DFT results

## WAlBi in I4mm
PET-MAD-S 1.6 (machine-learned potential) results
remark: without LO-TO splitting
maximum zone-center phonon frequency (no LO-TO splitting): 306 1/cm